CuAl₂ (P3̄m1), +2% biaxial strain in the (0001) plane by PBEsol → lowest optical-branch frequency at the BZ center (negative for an imaginary mode) 159.4 cm⁻¹
V₂GeO (Cmmm), at 16 GPa by PBEsol → first-shell Ge bond distance (max.) 2.554 Å, ΔV/V0 -8.845 %
PbGe₃Se₄ (Pm) by GW (G0W0@PBE) → calculated band-gap energy 0.87 eV
FeNiO2 (P3m1) by PBEsol (remark: doubtful: it includes the strain energy of another functional's geometry) → enthalpy of formation -0.65 eV/atom
NbBiLi₂O₆ (R3̄), -1% biaxial strain in the (0001) plane by PBE → effective mass of electrons 0.76 m0
SrRuO3 (I4/mcm), +1.5% biaxial strain in the (110) plane by PBEsol → net magnetic moment μ 0.33 μ_B/atom [experiment: unstrained SrRuO3 (orthorhombic perovskite, Pnma): saturation moment per atom = 0.28 μB]
ScIn₅N₆ (Cm) by GFN1-xTB (tight binding) (remark: without LO-TO splitting) → ω_max(Γ) 609 cm⁻¹
ordered MgBr₁.₅I₀.₅ (P3m1), +3% uniaxial strain along [11-20] by HSE06@PBE → calculated min. direct gap 3.886 eV